Computed values

Ba3P (P-31m), K substitutional on Ba (K_{Ba}), 1 in every 18 substituted by r²SCAN → density of states within about 0.4 eV of the Fermi level 0.990 states/eV per atom
AlB2-type yttrium diboride, neutral Y-site vacancy (V_{Y}), 24-atom simulation cell by r²SCAN → density of states within about 0.4 eV of the Fermi level 0.250 states/eV per atom
Pt5SSe7Te2 (Cm), Cl substitutional on Se (Cl_{Se}) (site 7 of 7), 14.3% Cl doping by PBE+D3(BJ) → density of states within about 0.4 eV of the Fermi level 0.350 states/eV per atom
PtPdSi (P31m), neutral Si-site vacancy (V_{Si}) (next to 6 Pd and 3 Pt), 27-atom simulation cell by BLYP → density of states within about 0.4 eV of the Fermi level 0.352 states/eV per atom
K2Ag8Te3Se3 (Pmm2), Rb substituting for K (19-fold site), 1 in 4 by GGA-PBEsol → density of states within about 0.4 eV of the Fermi level 0.345 states/eV per atom
PTaC2, Mg substitutional on P (Mg_{P}) (4-fold site) in a sheet, 1 in every 8 substituted by optB88-vdW → density of states within about 0.4 eV of the Fermi level 0.277 states/eV per atom
TiWAl6 (P4/mmm), Hf substituting for Ti, 1 in 4 by GGA-PBE → density of states within about 0.4 eV of the Fermi level 0.358 states/eV per atom
D023 zirconium trialuminide (I4/mmm), Hf substitutional on Zr (Hf_{Zr}), 10% Hf doping by r²SCAN → density of states within about 0.4 eV of the Fermi level 0.255 states/eV per atom